Task: estimate the HISS result for near-interfacial V_O defect with one N atom added, a-HfO<sub>2</sub> on a-In<sub>2</sub>O<sub>3</sub> (distance from interface 1 into the amorphous In<sub>2</sub>O<sub>3</sub>: 2.4 Å) (remark: one site in one model; the glass itself may hold the carrier; includes a wider rearrangement of the stack; the same calculation in HSE06 missed its lab check).
Answer: transition level above valence band of amorphous In2O3 (+5/+4) 2.14 eV